| Formula | System | Method | Remark | Result |
|---|---|---|---|---|
| reduced-density amorphous InGaZnO$_{4}$ (ρ = 5.53 g cm⁻³) | nearest metal to an H on metal at an O vacancy holding two H (charge 0) | LAK ΔSCF on r2SCAN geometries | not checked against measurements; a learned potential made the glass; some sites include a lasting rearrangement of the glass | ΔE$_{B}$(Ga 2p) relative to the Ga average in the defect-free film (mean of 6 sites where the atom is Ga) -0.05 eV; Ga 2p CLS (min. of 6 Ga sites, site BE minus average Ga BE in the defect-free film) -0.44 eV; ΔBE(Ga 2p) relative to the Ga mean in the defect-free film (max of 6 Ga sites) 0.45 eV; 1σ width of the Ga 2p core-level shift (CLS) distribution for the 6 sites where that species is Ga 0.29 eV; ΔE$_{B}$(Zn 2p) relative to the Zn average in the defect-free film (mean of 4 sites where the atom is Zn) 0.10 eV; Zn 2p CLS (min. of 4 Zn sites, site BE minus average Zn BE in the defect-free film) -0.15 eV |
| amorphous-phase Ga$_{2}$O$_{3}$ | Ga atom (neighbours O at 1.76, 1.85 and 1.90 Å; H at 1.56 Å; nearest metal Ga at 3.10 Å; 1.56 Å from the defect) at an O vacancy holding two H (charge +2; as one H on metal and a hydroxyl; the missing O was bonded to 4 Ga; nearest metals Ga at 1.8 Å, Ga at 2.1 Å, Ga at 2.2 Å, Ga at 2.4 Å and Ga at 3.3 Å) | HSE06 ΔSCF on r2SCAN geometries | not checked against measurements; a learned potential made the glass; without the cell's charged background, about 0.2 eV higher per unit of positive charge | Ga 2p binding energy relative to the average for gallium in the defect-free film -0.02 eV |